Simulation summary

Rb3K2AtO6 in C2/m was studied in DFT (r2SCAN), where its electron density of states mass equals 0.72 m_e, its effective density of conduction states at 300 K equals 1.5e+19 per cm³, its distance to the next conduction band equals 3.45 eV, its hole mass equals 9.8 m_e, its hole density of states mass equals 22 m_e and its effective density of valence states at 300 K equals 2.6e+21 per cm³. Within DFT (r2SCAN), Mg14GaSn intermetallic in Amm2 is found to have an electrons per atom (filled shells, Ga 4s) of 1.7, a band centre from the Fermi level (filled shells, Ga 4s) of -5.73 eV, an electrons per atom (filled shells, Ga 4p) of 3.1, a band centre from the Fermi level (filled shells, Ga 4p) of -2.78 eV, an electrons per atom (filled shells, Sn 5s) of 1.8 and a band centre from the Fermi level (filled shells, Sn 5s) of -7.40 eV. Within DFT (r2SCAN), ScFeSi2 (scandium iron silicide) in Pbam is found to have an elastic constant (C11) of 218 GPa, an elastic constant (C12) of 55.8 GPa, an elastic constant (C13) of 55.1 GPa, an elastic constant (C22) of 259 GPa, an elastic constant (C23) of 59.5 GPa and an elastic constant (C33) of 316 GPa. Within r2SCAN+U, PbCoRuO6 in P312 is found to have a volume of 11.2 Å³ per atom. BaSrGa intermetallic in C2/m was studied in DFT (r2SCAN), where its states at the Fermi level equals 0.70 per eV per atom. Fr2NaLuCl6 (francium sodium lutetium chloride) in Fm-3m was studied in r2SCAN+rVV10, where its electron density of states mass equals 3.7 m_e, its effective density of conduction states at 300 K equals 1.8e+20 per cm³, its distance to the next conduction band equals 0.00 eV, its hole mass equals 2.6 m_e, its hole density of states mass equals 9.7 m_e and its effective density of valence states at 300 K equals 7.6e+20 per cm³. Within r2SCAN+U+rVV10, Sr3MnBr8 in C222 is found to have a magnetisation of 0.13 T. Within DFT (r2SCAN), Ba4Ag3Al in Pmm2 is found to have an electrons per atom (filled shells, Ba 5p) of 6.0, a band centre from the Fermi level (filled shells, Ba 5p) of -14.43 eV, an electrons per atom (filled shells, Ag 4d) of 9.9, a band centre from the Fermi level (filled shells, Ag 4d) of -4.98 eV, an electrons per atom (filled shells, Al 3p) of 3.0 and a band centre from the Fermi level (filled shells, Al 3p) of -1.16 eV. AlSiP3 in Pnma was studied in DFT (r2SCAN), where its distance to the next valence band equals 0.00 eV. PuIn intermetallic in P4/mmm was studied in DFT (r2SCAN), where its reflectance (450 nm) equals 56 %, its reflectance (550 nm) equals 58 %, its reflectance (633 nm) equals 58 % and its reflectance (650 nm) equals 58 %. Within r2SCAN+rVV10, LaPuNIBr2 in C2/m is found to have a field gradient Vzz (La) of -7.85 ×10²¹ V/m², a field gradient's asymmetry (La) of 0.79, a quadrupole coupling size (La) of 39.1 MHz, a highest NQR line (La) of 7.82 MHz, a field gradient Vzz (N) of 2.06 ×10²¹ V/m² and a field gradient's asymmetry (N) of 0.86. BiNiTeO6 in P-31c was studied in r2SCAN+U, where its electrons per atom (filled shells, Te 5s) equals 0.7, its band centre from the Fermi level (filled shells, Te 5s) equals -9.99 eV, its electrons per atom (filled shells, Te 5p) equals 1.2, its band centre from the Fermi level (filled shells, Te 5p) equals -5.94 eV, its electrons per atom (filled shells, O 2p) equals 5.0 and its band centre from the Fermi level (filled shells, O 2p) equals -3.27 eV.